Computed values

reaction 2 Ni(dmap)2(g) + SiH3CH3(g) → Ni2Si(s) + 2 Hdmap(g) + 2 CH3N(CH3)CH2C(CH3)O(g) + 3/2 H2(g) + CH3(g), Hdmap: 1-dimethylamino-2-propanol, dmap: 1-dimethylamino-2-propoxide | ωB97M(2) with measured sublimation enthalpies and rev-vdW-DF2's formation energy of the solid (remark: the same calculation in ωB97M-V missed its lab check) | 298 K reaction enthalpy: 2.09 eV
the reaction NiCp(NO)(g) + 5 O2(g) → Ni(s) + 5 CO2(g) + 3/2 H2(g) + 1/2 N2(g) + H2O(g) | ωB97M(2) with measured sublimation enthalpies (remark: the same calculation in ωB97M-V missed its lab check) | 298 K reaction enthalpy: -23.59 eV
Ti₅Si₃ deposition via 5 TiI₄(g) + 32 SiHCl₃(g) → Ti₅Si₃(s) + 9 SiCl₄(g) + 20 SiCl₃I(g) + 16 H₂(g) | ωB97M-V with measured sublimation enthalpies and rev-vdW-DF2's formation energy of the solid (remark: this method missed its lab check) | 298 K reaction enthalpy: -2.05 eV
reaction of one gaseous W(C₆H₆)₂ with 3 gaseous N₂H₄ to give solid tungsten plus one gaseous C₆H₆, 6 gaseous HCN and 6 gaseous H₂ | ωB97M(2) with measured sublimation enthalpies (remark: the same calculation in ωB97M-V missed its lab check) | 298 K reaction enthalpy: 2.90 eV
reaction Ru(EtCp)2(g) + 31/2 O2(g) → Ru(s) + 14 CO2(g) + 6 H2(g) + 3 H2O(g) | ωB97M-V with measured sublimation enthalpies (remark: this method missed its lab check) | 298 K reaction enthalpy: -64.24 eV
reaction Cu(hfac)2(g) + 5/2 [AlH(CH3)2]3(g) → CuAl(s) + Al(hfac)(CH3)2(g) + 11/2 AlH2(CH3)(g) + 7/2 CH3CCH(g) + 2 CO(g) + 6 HF(g), hfac: hexafluoroacetylacetonate | ωB97M(2) with measured sublimation enthalpies and rev-vdW-DF2's formation energy of the solid (remark: the same calculation in ωB97M-V missed its lab check) | 298 K reaction enthalpy: 10.46 eV
reaction 1/3 [CuI]3(g) + 1/2 H2(g) → Cu(s) + HI(g) | ωB97M(2) with measured sublimation enthalpies (remark: the same calculation in ωB97M-V missed its lab check) | 298 K reaction enthalpy: 0.54 eV
the reaction Ti(N(CH3)2)4(g) + 3/2 SiH3Cl(g) → TiSi(s) + 1/2 SiHCl3(g) + 4 CH3NCH2(g) + 4 H2(g) | ωB97M(2) with measured sublimation enthalpies and rev-vdW-DF2's formation energy of the solid (remark: the same calculation in ωB97M-V missed its lab check) | 298 K reaction enthalpy: 3.96 eV
deposition of TiSi₂(s) from 10 Ti(CH₃)Cl₃(g), 2 SiHCl₃(g) and 4 H₂(g) with release of 9 TiCl₄(g) and 10 CH₄(g) | ωB97M(2) with measured sublimation enthalpies and rev-vdW-DF2's formation energy of the solid (remark: the same calculation in ωB97M-V missed its lab check) | 298 K reaction enthalpy: -10.30 eV
reaction Co(tmeda)Cl2(g) + HCHO(g) → Co(s) + CH3N(CH3)CHCHN(CH3)CH3(g) + CO(g) + H2(g) + 2 HCl(g), tmeda: tetramethylethylenediamine | ωB97M(2) with measured sublimation enthalpies (remark: the same calculation in ωB97M-V missed its lab check) | 298 K reaction enthalpy: 2.61 eV
the reaction 2 Ni(acac)2(g) + 7 AlH3(N(CH3)3)(g) → Ni2Al3(s) + 4 AlH2(acac)(g) + 7 N(CH3)3(g) + 13/2 H2(g), acac: acetylacetonate | ωB97M-V with measured sublimation enthalpies and rev-vdW-DF2's formation energy of the solid (remark: this method missed its lab check) | 298 K reaction enthalpy: -8.47 eV
reaction IrCp(CO)2(g) + 29/2 O3(g) → Ir(s) + 7 CO2(g) + 29/2 O2(g) + 5/2 H2O(g) | CCSD(T) with measured sublimation enthalpies | 298 K reaction enthalpy: -55.35 eV
reaction Rh(acac)(cod)(g) + 67/4 O2(g) → Rh(s) + 13 CO2(g) + 19/2 H2O(g), acac: acetylacetonate, cod: 1,5-cyclooctadiene | ωB97M-V with measured sublimation enthalpies (remark: this method missed its lab check) | 298 K reaction enthalpy: -72.55 eV
reaction 4 Al(CH3CH(CH2)CH3)3(g) + Cu(acac)2(g) → CuAl2(s) + 2 Al(CH3CH(CH2)CH3)2(acac)(g) + 4 CH3CH(CH3)CH3(g) + 4 CH3C(CH2)CH3(g), acac: acetylacetonate | ωB97M-V with measured sublimation enthalpies and rev-vdW-DF2's formation energy of the solid (remark: this method missed its lab check) | 298 K reaction enthalpy: -5.23 eV
reaction 2 Ru(Me-amd)2(CO)2(g) + Si3H8(g) → Ru2Si3(s) + 4 CH3NCCH2(g) + 4 HCN(g) + 4 CO(g) + 10 H2(g), Me-amd: N,N'-dimethylacetamidinate | ωB97M-V with measured sublimation enthalpies and rev-vdW-DF2's formation energy of the solid (remark: this method missed its lab check) | 298 K reaction enthalpy: 9.86 eV
reaction Ni(Me-amd)2(g) + [Al(CH3)2Cl]2(g) → NiAl(s) + Al(Me-amd)Cl2(g) + CH3NC(CH3)NCH2(g) + 1/2 H2(g) + 4 CH3(g), Me-amd: N,N'-dimethylacetamidinate | ωB97M-V with measured sublimation enthalpies and rev-vdW-DF2's formation energy of the solid (remark: this method missed its lab check) | 298 K reaction enthalpy: 5.64 eV
the reaction MoCp2Cl2(g) + H2O2(g) → Mo(s) + 5/3 CpH(g) + 5/3 CO(g) + 1/6 O2(g) + 2 HCl(g) | ωB97M-V with measured sublimation enthalpies (remark: this method missed its lab check) | 298 K reaction enthalpy: -0.44 eV
Mo₅Si₃ deposition via 5 MoOCl₄(g) + 32 SiHCl₃(g) → Mo₅Si₃(s) + 29 SiCl₄(g) + 11 H₂(g) + 5 H₂O(g) | CCSD(T) with measured sublimation enthalpies and rev-vdW-DF2's formation energy of the solid | 298 K reaction enthalpy: -22.81 eV
the reaction MoOCl4(g) + 3 SiH3CH3(g) → MoSi2(s) + SiCl4(g) + CO(g) + 6 H2(g) + 2 CH3(g) | CCSD(T) with measured sublimation enthalpies and rev-vdW-DF2's formation energy of the solid | 298 K reaction enthalpy: 0.09 eV